Simulation summary

HSE06 predicts that a v(Si)-Hᵢ pair in 4H-silicon carbide [P6₃mc] (4H polytype, charge -1, spin 1, on the hexagonal site of Si, about C3v symmetry, nucleus: C with 3 Si at 1.83 Å, with the most spin, mean of 3 alike) has an A_iso(¹³C) of 59.2 MHz, a ¹³C anisotropic hyperfine parameter b (A∥ = a + 2b) of 23.2 MHz, a net spin within the atom's Voronoi cell of 0.520 electrons, a s contribution to the site's PAW-sphere spin magnetisation of 0.025 electrons and a p-orbital spin population in the atom's PAW sphere of 0.267 electrons.